DFT results

Within EV93, a 2D slab of MnBr₂ (space group P6₃mc, #186) (3 layers) is found to have an ionization potential of 5.70 eV. Ag substituting for Mg (12-fold site) in Mg2Si (space group Pnma) (1 in 16) was studied in MACE-MPA-0 (machine-learned potential), where its substitution energy equals -0.05 eV. A neutral vacancy on the Ta sublattice (V_Ta) (8-fold site) in Ta₂Ru₃IrAl₂ (space group P4mm, #99) (32-atom cell, from the pure elements) was studied in DFT-PBEsol, where its defect formation energy equals 3.32 eV. Within DFT-r2SCAN, a neutral Te-on-S antisite in a sheet of InGaSTe (36-atom cell) (remark: doubtful) is found to have an ionization potential of 6.21 eV. Within DFT-r2SCAN, a Sc substitutional on Pt (Sc_Pt) in PtCu₃ (space group Pm3̄m, #221) (1 in 8) is found to have a substitution energy of 0.03 eV. A Te substitutional on Cl (Te_Cl) in CdC₄N₂H₄Cl₂ (space group C2/m, #12) (1 in 4) was studied in DFT-r2SCAN, where its net spin moment of the cell equals 1 μB and its largest spin moment on one atom equals 0.615 μB. A neutral Sn vacancy (6-fold site) in a sheet of Sn2S3 (30-atom cell) was studied in DFT-HSE06, where its theoretical widest gap near the Fermi level equals 2.118 eV and its theoretical gap between filled and empty levels equals 2.118 eV. Within DFT-r2SCAN, an Au substitutional on Pb (Au_Pb) (site 4 of 7) in Pb₇S₃SeTe₃ (space group Cm, #8) (1 in 21) is found to have a lattice constant a of 7.756 Å, a lattice constant b of 4.405 Å, a lattice constant c of 24.94 Å, a mean distance from the doped site to its 6 nearest neighbours of 2.854 Å and a change in volume per atom of -0.216 %. Within DFT-HSE06, KNaBeGeCl6 (space group R3) is found to have an energy of formation of -1.49 eV per atom. Within DFT-r2SCAN, neutral antisite As on the Na sublattice (As_Na) in KNa₂AsS₄ (space group I4̄2m, #121) (32-atom cell, from the pure elements) is found to have a defect formation energy of 4.00 eV. Ca4Co4BC3 (space group I4mm) was studied in OFR2 (remark: doubtful: it includes the strain energy of another functional's geometry), where its energy of mixing from CaCoC and CaCoB in the P4/nmm structure equals 4.638 meV/atom. In₂Al₂BAs₂P₃ (space group Cm, #8) was studied in DFT-HSE06, where its energy of formation equals -0.34 eV per atom.